## hydroxylated monoclinic ZrO<sub>2</sub> (-111) facet with 4.5 μ-OH groups per nm², surface Zr atom (bonded to 6 O, and to O of the adsorbate; 1.6 Å below the adsorbate-free surface's top heavy atom; one of 2 alike) beside intact adsorbed Si(nPr)(OMe)3, adsorbed at an areal density of 0.75/nm²
HSE06 ΔSCF on r2SCAN+rVV10 geometries results
remark: its lab check passed, but had no case like this; its calibration, in a metal, may not carry over; a bond of the surface opens; less sure for a transition metal in a compound
E<sub>B</sub>(Zr 3d5/2) (adsorbate-free surface E<sub>vac</sub> = 0, calibrated to one experimental line): 186.19 eV